DFT results

Formula & Space group & Case & Theory & Work function φ [eV] \\
\hline
SrPdSi3 (001) & I4mm & outermost layer a half-occupied layer of Sr, subsurface Si & r2SCAN meta-GGA & 2.5 \\
Ba3Ag4Bi4 & Immm & (100) surface, ending in Ba3Ag4Bi4 over Ba3Ag4Bi4 & r2SCAN+rVV10 & 3.5 \\
TaSiAs (001) & P4/nmm & outermost layer As, subsurface Ta & r2SCAN meta-GGA & 5.2 \\
Y3Rh3Ga8 & Immm & (011) surface, ending in half a plane of Ga over Rh & r2SCAN meta-GGA & 4.1 \\
Ni2NbSn (100) & Fm-3m & outermost layer a half-occupied layer of NbSn, subsurface 2 Ni & r2SCAN meta-GGA & 3.8 \\
anti-Th3P4-type Pr4Bi3 (110) & - & outermost layer a half-occupied layer of Pr, subsurface Bi & r2SCAN+rVV10 & 2.8 \\
La5Si3O (101) & I4/mcm & outermost layer a half-occupied layer of La, subsurface La and Si & r2SCAN meta-GGA & 2.5 \\
Ca2Cu2Al3 (20-1) & C2/m & outermost layer a half-occupied layer of Ca, subsurface Al & r2SCAN meta-GGA & 3.0 \\
LaRuSi3 (101) & I4mm & outermost layer Si, subsurface Si and Ru & r2SCAN meta-GGA & 5.0 \\
La2RuRh3P4 (001) & P-4m2 & outermost layer a half-occupied layer of La, subsurface Rh & r2SCAN meta-GGA & 1.9 \\
Rh2AuSn4 (01-12) & R-3m & outermost layer Rh, subsurface Sn & r2SCAN meta-GGA & 4.3 \\
ZrMoSi (001) & Pnma & outermost layer Zr, subsurface Si & r2SCAN meta-GGA & 4.1 \\
Sc2FeRh5B2 (110) & P4/mbm & outermost layer a half-occupied layer of Fe, subsurface ScRh2 & r2SCAN meta-GGA & 4.0 \\
Y2ScMgO & P4/mmm & (100) surface, ending in YScO over YMg & r2SCAN meta-GGA & 3.1 \\
Ag2Mn3V3O12 (001) & C2/c & outermost layer Ag, subsurface O & r2SCAN meta-GGA & 4.6 \\
HfSe (10-10) & P-6m2 & outermost layer Hf, subsurface Se & r2SCAN meta-GGA & 4.6 \\
Sr6Mg23 (110) & Fm-3m & outermost layer a half-occupied layer of Mg, subsurface Sr2Mg11 & r2SCAN meta-GGA & 3.4 \\
ReB2-type tungsten diboride (10-10) & P63/mmc & outermost layer WB2, subsurface WB2 & r2SCAN meta-GGA & 4.3 \\
MgV6O15 (100) & Cm & outermost layer a half-occupied layer of O, subsurface O and O & r2SCAN meta-GGA & 7.2 \\
ZrCuSi (001) & Pnma & outermost layer Cu, subsurface Si & r2SCAN meta-GGA & 4.5 \\
Ni2Zn3Ge (100) & Fd-3m & outermost layer Zn, subsurface 2 Ni & r2SCAN meta-GGA & 4.7 \\
Zr5N2 & C2/c & (20-1) surface, ending in 2 Zr over Zr & r2SCAN meta-GGA & 4.2 \\
Cr3Ga (110) & Pm-3n & outermost layer 2 Cr, subsurface Cr & r2SCAN meta-GGA & 3.9 \\
Sc2CuAl (001) & P4/mmm & outermost layer Sc, subsurface Al & r2SCAN meta-GGA & 3.5 \\
FePd2 & I4/mmm & (101) surface, ending in Pd over Pd & r2SCAN meta-GGA & 4.5 \\
Fe3Al2Si4 (001) & Cmcm & outermost layer a half-occupied layer of Si, subsurface Si & r2SCAN meta-GGA & 4.7 \\
SrPdGe2Si & I4mm & (101) surface, ending in Sr over Ge & r2SCAN meta-GGA & 2.3 \\
ErP & Fm-3m & (110) surface, ending in half a plane of ErP over ErP & r2SCAN meta-GGA & 4.1 \\
Zr3NiO (021) & Cmcm & outermost layer Ni, subsurface Zr & r2SCAN meta-GGA & 3.7 \\
Sc2IrPt & P4/mmm & (100) surface, ending in IrPt over 2 Sc & r2SCAN meta-GGA & 4.7 \\
CsCl-type YbTl (110) & - & outermost layer YbTl, subsurface YbTl & r2SCAN meta-GGA & 3.6 \\